Simulation summary

- Ni2GeSi [P21], -0.8% (001) biaxial strain: PET-OMat-S (machine-learned potential) cell volume per atom 12.3 Å^3/atom